r2SCAN+rVV10 run on TaF5 adsorbate on a bare m-ZrO2(-111) slab, not dissociated, surface concentration 0.75E14 cm-2 finished: length of the shortest adsorbate-to-surface F-Zr bond = 2.19 Å, length of the shortest adsorbate-to-surface Ta-O bond = 1.90 Å, largest Ta-F bond length change upon adsorption = 0.220 Å